Simulation summary

At the LAK on r2SCAN geometries level, a Zn atom (bonded to 4 O; 3.30 Å from the defect) at an O vacancy (charge 0; the missing O was bonded to 2 In and 3 Zn; nearest metals Zn at 2.0 Å, In at 2.0 Å, Zn at 2.1 Å, In at 2.2 Å and Zn at 2.5 Å) in indium zinc oxide (amorphous, 1 In per 2 Zn) (remark: such values missed their lab check; a learned potential made the glass; it may ionize in a larger cell) shows a nuclear quadrupole coupling constant C_Q of ⁶⁷Zn of -22.0 MHz.